## hydroxylated monoclinic HfO2(-111) with 2.3 terminal OH, 2.3 bridging OH and 2.3 H2O per nm², etch step *Hf + *OH + HF(g) + NH3(g) → *Hf-F + H2O(g) + NH3(g) (HF turning OH into H2O, with NH3 as the proton's relay), cell area 1.31 nm²
RPBE//r2SCAN+rVV10 results
remark: not checked against measurements; a better way to the gas may need less; the product is barely a minimum
total desorption energy of both volatile products: 0.64 eV